DFT results

formula & system & method & remark & result \\
\hline
gas-phase reaction BH2(SiMe3) → BH2 + SiMe3 & - & CCSD(T)//PBE0-D3(BJ) & not checked against measurements & bond dissociation enthalpy at 298 K 360.5 kJ/mol \\
the gas-phase reaction PH2(CF3) → PH2 + CF3 & - & ωB97M-V//PBE0-D3(BJ) & - & bond dissociation enthalpy at 298 K 311.5 kJ/mol; Gibbs energy of reaction at 298 K and 1 bar 262 kJ/mol; Gibbs energy of reaction at 500 K and 1 bar 229 kJ/mol; Gibbs energy of reaction at 700 K and 1 bar 197 kJ/mol \\
the gas-phase reaction AuMe(PEt3) → AuMe + PEt3 & - & CCSD(T)//PBE0-D3(BJ) & - & bond dissociation enthalpy at 298 K 194.0 kJ/mol \\
gas-phase reaction Ga(NH2)2(NMe2) → Ga(NH2)2 + NMe2 & - & ωB97M-V//PBE0-D3(BJ) & not checked against measurements & bond dissociation enthalpy at 298 K 313.9 kJ/mol; Gibbs energy of reaction at 298 K and 1 bar 260 kJ/mol; Gibbs energy of reaction at 500 K and 1 bar 223 kJ/mol; Gibbs energy of reaction at 700 K and 1 bar 187 kJ/mol \\
gas-phase reaction ZrCl → Zr + Cl & - & r2SCAN-D4//PBE0-D3(BJ) & not checked against measurements; spin-orbit coupling is treated only roughly; a ground state's spin is unsure & bond dissociation enthalpy at 298 K 496.4 kJ/mol \\
gas-phase reaction AsH2(nPr) → AsH2 + nPr & - & CCSD(T)//PBE0-D3(BJ) & - & bond dissociation enthalpy at 298 K 257.6 kJ/mol \\
gas-phase reaction As(SiMe3)3 → As(SiMe3)2 + SiMe3 & - & r2SCAN-D4//PBE0-D3(BJ) & - & bond dissociation enthalpy at 298 K 284.9 kJ/mol \\
gas-phase reaction Fe(vtms)(CO)4 → Fe(vtms)(CO)3 + CO & vtms: vinyltrimethylsilane & ωB97M(2)//PBE0-D3(BJ) & this method missed its lab check; a ground state's spin is unsure & bond dissociation enthalpy at 298 K 156.7 kJ/mol \\
gas-phase reaction PMe2Br → PMe2 + Br & - & ωB97M-V//PBE0-D3(BJ) & - & bond dissociation enthalpy at 298 K 290.5 kJ/mol; Gibbs energy of reaction at 298 K and 1 bar 251 kJ/mol; Gibbs energy of reaction at 500 K and 1 bar 224 kJ/mol; Gibbs energy of reaction at 700 K and 1 bar 197 kJ/mol \\
gas-phase reaction PH2Br → PH2 + Br & - & r2SCAN-D4//PBE0-D3(BJ) & - & bond dissociation enthalpy at 298 K 264.1 kJ/mol \\
gas-phase reaction Sc(nacnac)3 → Sc(nacnac)2 + nacnac & nacnac: N,N'-dimethyl-2,4-pentanediiminato & ωB97M-V//PBE0-D3(BJ) & not checked against measurements; the functionals disagree widely & bond dissociation enthalpy at 298 K 437.7 kJ/mol; Gibbs energy of reaction at 298 K and 1 bar 364 kJ/mol; Gibbs energy of reaction at 500 K and 1 bar 315 kJ/mol; Gibbs energy of reaction at 700 K and 1 bar 266 kJ/mol \\
the gas-phase reaction Hf(NMe2)3(NEtMe) → Hf(NMe2)3 + NEtMe & - & PBE0-D3(BJ) & not checked against measurements & bond dissociation enthalpy at 298 K 375.3 kJ/mol; reaction entropy at 298 K and 1 bar 195 J/(mol K) \\